planar-constrained hexagonal h-ZnO with 4.17% of the cations replaced by Li and 4.17% by Sc, no applied stress, one SQS realization with cell contents Zn44Li2Sc2O48 / HSE06 on r2SCAN+rVV10 geometries (remark: not checked against measurements) / valence band offset relative to the wurtzite phase (anion-aligned) 0.00 eV / ΔCBM vs. wurtzite, anion alignment 0.05 eV
zinc blende GaN with Zn on 16.7% of the cation sites and Ge on 16.7% of the cation sites, stress-free, one quasi-random Ga32Zn8Ge8N48 cell / HSE06 on r2SCAN+rVV10 geometries (remark: not checked against measurements) / valence band offset relative to the wurtzite phase (anion-aligned) -0.36 eV / ΔCBM vs. wurtzite, anion alignment -0.06 eV